When KCO2H [Cmcm] is calculated with DFT-PBEsol, the VRH shear modulus G is 10.18 GPa, the E_VRH is 26.40 GPa, the Poisson's ratio (Hill) is 0.296, the longitudinal sound speed in the polycrystalline material is 4.144 km s⁻¹ and the transverse elastic wave velocity in the polycrystal is 2.230 km s⁻¹.

When NaTiHfTe4 [Cm, No. 8] is calculated with SevenNet-0 (machine-learned potential), the VRH shear modulus G is 6.31 GPa, the E_VRH is 16.97 GPa, the Poisson's ratio (Hill) is 0.344, the longitudinal sound speed in the polycrystalline material is 2.151 km s⁻¹, the transverse elastic wave velocity in the polycrystal is 1.048 km s⁻¹ and the Debye temperature (elastic) is 111.1 K.